Simulation summary

Task: estimate the HSE06 result for Li on Ga's site next to Zn on Ga's site in wurtzite GaN (P63mc) (charge -1, spin 1, about Cs symmetry, nucleus: Ga with 4 N at 1.92 to 1.95 Å, 1.95 Å from the atom with the most spin).
Answer: quadrupole coupling eQVzz/h of ⁶⁹Ga 13.5 MHz, field-gradient asymmetry η 0.55, net spin on the atom (in its Voronoi cell) -0.004 electrons, net s spin on the atom (in its PAW sphere) -0.005 electrons, net p spin on the atom (in its PAW sphere) -0.011 electrons and net d spin on the atom (in its PAW sphere) 0.010 electrons

Task: estimate the HSE06 result for a Fe_Ga-C_O pair in beta-gallium sesquioxide (C2/m) (charge +3, spin 2, on the Ga site with 6 O at a mean 2.00 Å and the O site with 3 Ga at a mean 1.87 Å, about Cs symmetry, nucleus: Ga with 4 O at 1.79 to 1.92 Å, 2.8 Å from the atom with the most spin, mean of 2 alike).
Answer: quadrupole coupling eQVzz/h of ⁶⁹Ga 35.7 MHz, field-gradient asymmetry η 0.66, net spin on the atom (in its Voronoi cell) 0.000 electrons, net p spin on the atom (in its PAW sphere) -0.002 electrons and net d spin on the atom (in its PAW sphere) 0.001 electrons